| Formula | Space group | Case | Method | Remark | Result |
|---|---|---|---|---|---|
| SnZrHfSe6 | P3m1 | bismuth at the selenium position (BiSe) (site 6 of 6), substituted fraction x = 1/24 | PET-OMat-S+D3(BJ) (machine-learned potential) | - | substitution energy 2.7 eV |
| YSc2In2N5 | C2/m | - | DFT-PBEsol | - | electron effective mass 0.48 m_e |
| RbO3Br | R3m | (11-20) facet, 12.3 Å thick film | r²SCAN+D3(BJ)-ATM | - | surface energy 0.3 J/m2 |
| monoclinic germanium monophosphide | - | 2D form, thickness 1 layer | r²SCAN+D3(BJ) | doubtful | electron effective mass 0.26 m_e |
| nickel orthogermanate | I4_1/amd | aluminum at the germanium position (AlGe), substituted fraction x = 1/4 | DFT-HSE06 | - | calculated widest gap near the Fermi level 3.114 eV; calculated gap between filled and empty levels 0.000 eV; net spin moment of the cell 15 μB; largest spin moment on one atom 1.701 μB |
| rock-salt HfN | Fm-3m | neutral Hf vacancy, 32-atom cell | DFT-PBE | - | mean outward shift of the defect site's first shell of neighbours 0.054 Å; largest shift of a host atom 0.054 Å |
| infinite-layer CuCaO2 | - | neutral vacant copper site (VCu), vs. pure elements, 32 atoms/cell | DFT-PBE | doubtful: it includes the strain energy of another functional's geometry | formation energy 1.1 eV |
| NbBi | I41md | - | DFT-PBE | - | lattice constant a 3.848 Å; lattice constant c 12.53 Å; density 10.81 g/cm³; mean distance to the nearest neighbour 2.886 Å; shortest distance between two atoms 2.886 Å |